Simulation summary

GeSiO4 (P21212), biaxial ε∥ = +2.4%, (100) plane | GGA-PBEsol | unit-cell edge length a 4.122 Å | cell length b 4.757 Å | lattice constant c 5.330 Å | density 5.234 g/cm3 | ⟨dNN⟩ 1.825 Å | minimum first-shell distance around O 1.797 Å